Computed values

crystal & functional & remark & forward barrier E$_a$,fwd, referenced to the adsorbed reactant [eV] \\
\hline
Rh(CO)* → Rh* + CO* on the Rh(211) surface & r2SCAN+rVV10//rev-vdW-DF2 & the same calculation in rev-vdW-DF2 missed its lab check; the slab's lower magnetic state isn't used & 0.24 \\
Ru(CH$_3$C(CH$_2$)CC(CH$_2$)CH$_3$)* → Ru* + CH$_3$C(CH$_2$)CC(CH$_2$)CH$_3$* on Ru(10$\bar{1}$1) & r2SCAN+rVV10//rev-vdW-DF2 & the same calculation in rev-vdW-DF2 missed its lab check; only an estimate, as no saddle converged & 0.69 \\
the reaction NHN* → NH* + N* on Mo(321) & RPBE//rev-vdW-DF2 & - & 0.13 \\